[r2SCAN meta-GGA] Ir16 Li1 O48 Sr7 (No. 8): largest atomic moment = 0.69 μB, lead of parallel spins over the best other order = -4 meV per magnetic atom
[r2SCAN meta-GGA] MnNb17O18 (Pmmm): largest atomic moment = 3.57 μB, magnetisation = 0.00 T, size of the spin polarisation at Fermi level = 0.00 %, lead of parallel spins over the best other order = -28 meV per magnetic atom
[r2SCAN meta-GGA] Mn1 N2 Ti1 (No. 164): largest atomic moment = 3.64 μB, magnetisation = 0.00 T, size of the spin polarisation at Fermi level = 0.00 %, lead of parallel spins over the best other order = -98 meV per magnetic atom
[SCAN] C1 Mn2 Si1 Th1 (No. 63): largest atomic moment = 2.61 μB, magnetisation = 0.00 T, size of the spin polarisation at Fermi level = 0.00 %, lead of parallel spins over the best other order = -188 meV per magnetic atom
[r2SCAN+rVV10] Cd31CmSbTe23S8 (No. 8) (remark: the magnetic order is undecided): largest atomic moment = 6.70 μB, magnetisation = 0.04 T, lead of parallel spins over the best other order = 0.0 meV per magnetic atom
[r2SCAN meta-GGA] Ag3ReO6 (R-3): largest atomic moment = 0.29 μB, magnetisation = 0.18 T, size of the spin polarisation at Fermi level = 58 %, lead of parallel spins over the best other order = 20 meV per magnetic atom
[HSEsol] Fe1 Gd1 Mg11 O36 Si11 (No. 6) (remark: the magnetic order is undecided): largest atomic moment = 6.83 μB, magnetisation = 0.05 T, lead of parallel spins over the best other order = -8 meV per magnetic atom
[r2SCAN meta-GGA] Cu5 Ir9 Mg2 Ni4 (No. 160): largest atomic moment = 0.40 μB, magnetisation = 0.01 T, size of the spin polarisation at Fermi level = 7 %
[r2SCAN meta-GGA] B3 Fe2 Mn1 (No. 51): largest atomic moment = 2.71 μB, magnetisation = 0.00 T, size of the spin polarisation at Fermi level = 0.00 %, lead of parallel spins over the best other order = -20 meV per magnetic atom
[HSE06 hybrid DFT] Cu16 Li1 O32 Y7 (No. 1) (remark: the magnetic order is undecided): largest atomic moment = 0.77 μB, magnetisation = 0.08 T
[r2SCAN meta-GGA] Bi7 Cu7 Na1 O8 Ru1 Se8 (No. 6): largest atomic moment = 2.28 μB, magnetisation = 0.00 T, lead of parallel spins over the best other order = -115 meV per magnetic atom
[r2SCAN meta-GGA] Si4 U5 (No. 191): largest atomic moment = 2.38 μB, magnetisation = 0.00 T, size of the spin polarisation at Fermi level = 0.00 %, lead of parallel spins over the best other order = -11 meV per magnetic atom